Computed values

Within MS2, Ti₂MoP₂ (P4/mbm) (remark: doubtful: it includes the strain energy of another functional's geometry) is found to have a formation energy from the elements of -0.94 eV/atom. Cl replacing O (Cl_O) in Sn₂OF₅ (C2/m) (sublattice concentration 1/4) was studied in HSE06 hybrid DFT, where its calculated maximum bandgap in the neighbourhood of the Fermi energy equals 2.785 eV and its calculated energy gap between occupied and unoccupied states equals 0.000 eV. The (010) surface of K2TlBr3 (Immm) (13.1 Å film) was studied in DFT (PBEsol), where its CBM depth below vacuum equals 1.73 eV. Within r2SCAN+D3(BJ), Mg₃CuAl₃Ge₂ (P6̄2m) is found to have a DOS within ~0.2 eV of EF of 0.280 states/eV per atom.